Simulation summary

Crystal; System; Method; Remark; log10 of the forward rate coefficient in s⁻¹ at 200 °C; log10 of the forward rate coefficient in s⁻¹ at 300 °C; log10 of the forward rate coefficient in s⁻¹ at 400 °C
reaction SiH₃N(CH₃)₂* → N(CH₃)₂* + SiH₃* on the Co/Si termination of CoSi(100) precovered by CO at 3.4 per nm²; slab cell with a surface area of 1.17 nm²; harmonic transition-state theory on r²SCAN+rVV10//rev-vdW-DF2; "the same calculation in rev-vdW-DF2 missed its lab check on clean surfaces' barriers; an adsorbed state may be short-lived; it may split as it lands; the energy of spin polarization is rev-vdW-DF2's; only an estimate, as no saddle converged; the slab's lower magnetic state isn't used; may be too fast, as any rise to the separated fragments isn't counted"; 0.2; 2.5; 4.2